DFT results

PBEsol run on BiInTe3 [P21/m] finished: In-site bond length averaged over the 6 nearest neighbours = 3.090 angstrom
MACE-MPA-0 (machine-learned potential) run on Ti2Mo2C3 [No. 12] (remark: without LO-TO splitting) finished: maximum zone-center phonon frequency (no LO-TO splitting) = 656 cm-1
PBEsol run on BaIr2As2 [No. 139] finished: lowest Γ-point phonon frequency excluding acoustic modes (imaginary reported as negative) = 78.98 cm-1, phonon-limited basal-plane resistivity at 300 K = 53.08 μΩ·cm, phonon-limited electrical resistivity ρc at 300 K = 41.46 μΩ·cm, electron-phonon coupling constant λ = 0.665, electronic mean free path ℓ at 300 K = 3.263 nm
PET-OMat-S (machine-learned potential) run on BaSrCa2Pt [No. 123] finished: mean atomic volume = 40.7 Å3/atom
WC run on FeSnSi [I4/mmm] finished: magnetization M = 0.10 Bohr magnetons per atom
r2SCAN+rVV10 run on In2Ga2Te5S [No. 8] finished: hole effective mass (harmonic mean over directions) = 0.498 mₑ, enthalpy of mixing ΔH_mix from the Cmc21 end members InGaS3 and InGaTe3 = 42.81 meV atom⁻¹
PET-OMAD-S (machine-learned potential) run on Na3In3SeS5 [P31m], at 0.5 GPa finished: mean atomic volume = 21.2 Å3/atom
PBEsol run on Mg2GeO4 [Fd-3m], +2% biaxial strain in the (001) plane, other dimensions held finished: static relative permittivity = 9.3
LDA run on Nb2CSe2 [No. 166] finished: density of electronic states g(E) within roughly 0.2 eV on either side of the Fermi level = 0.227 states/eV per atom
PBEsol run on Mo2GaC [R3m] finished: mean atomic volume = 12.9 Å3/atom
r²SCAN run on Sc4GeO8 [C2/m] finished: theoretical direct band gap = 4.191 eV
MACE-MPA-0 (machine-learned potential) run on Mg2Sc6O [Fm-3m] finished: modulus of rigidity (Hill average) = 31.41 GPa, VRH-averaged elastic modulus E = 82.13 GPa, elastic constant C11 = 86.48 GPa, elastic constant C12 = 63.25 GPa, elastic constant C44 = 59.53 GPa, νH = 0.307